First-principles data

With LDA+SOC, we obtain for ordered Mg0.5Zn0.5La2Ag in R-3m (uniaxial strain ∥ [0001]: +1%, transverse dimensions constant) a density of electronic states g(E) within roughly 0.2 eV on either side of the Fermi level of 1.191 states/eV per atom. Calculations on C8H16N2O8S2 in P-1 (uniaxial strain ∥ [001]: -1.5%, transverse dimensions constant) with HSE06+BSE yield a binding energy E_b of the lowest-energy direct exciton of 2.851 eV. Calculations on Ag2TiN2 in P-3m1 with r²SCAN+SOC yield an E_form of -0.3 eV per atom. Calculations on Ta2Cr3Fe in R-3m with LDA yield a density of electronic states g(E) within roughly 0.2 eV on either side of the Fermi level of 1.559 states/eV per atom and a maximum spin magnetic moment on a single atom of 0.000 μB. Calculations on RbPbBr3 in R-3c with PET-OMat-S (machine-learned potential) yield an E_form of -1.4 eV per atom. With PBEsol, we obtain for LiSnH in P21/m an average volume per atom of 16 Å³/atom. Calculations on V6Pb2O in P-3m1 (lattice fixed to that of Ti6Pb2O) with PBEsol yield a density of electronic states g(E) within roughly 0.2 eV on either side of the Fermi level of 0.877 states/eV per atom. Calculations on C9H9ClO3 in P21 with MS0 yield a calculated direct gap E_g,dir of 3.496 eV. Calculations on Ir3Ge4 in R-3m with optPBE-vdW yield a density of electronic states g(E) within roughly 0.2 eV on either side of the Fermi level of 0.400 states/eV per atom. Calculations on Zr2N2Te in Immm ((001)-plane biaxial strain: +3%) with PET-OMat-S (machine-learned potential) yield a strain energy per atom of 25.47 meV atom⁻¹ and an average in-plane stress (σ_xx + σ_yy)/2 (tensile > 0) of 6.775 GPa. Calculations on SnBr2 in Pnma with rev-vdW-DF2 yield an average volume per atom of 31 Å³/atom. Calculations on C2GeSi in R3m with PBEsol yield an E_form of 0.4 eV per atom. Calculations on Ir3Si in I4/mcm (-3% biaxial strain in the (110) plane) with LAK (remark: doubtful: the average over energy may be far from the value at the Fermi level itself, and can even change the other way) yield a density of electronic states g(E) within roughly 0.2 eV on either side of the Fermi level of 0.531 states/eV per atom. With rev-vdW-DF2, we obtain for MoMnSe4 in C2/m (on the lattice of CrMnSe4) a net magnetization of 0.5 μB/atom. With PET-OMat-S (machine-learned potential), we obtain for CsSiS3 in P-1 an E_form of -0.9 eV per atom. Calculations on YS in F-43m with r2SCAN yield a density of electronic states g(E) within roughly 0.2 eV on either side of the Fermi level of 0.496 states/eV per atom, a ⟨v_F⟩ of 5.759 10⁵ m/s and a total energy with respect to the NaCl-type structure of 437.7 meV atom⁻¹.